DFT results

Task: estimate the DFT (LDA) result for C₄Cl₆ (C2/m, no. 12) (remark: doubtful: it relaxed to a cell whose proportions differ from the given one's by over 8%).
Answer: volume 20 Å³ per atom

Q: What does mTASK give for BaLaFe4O7 (I-4)?
A: The largest spin moment on one atom is 3.848 μB.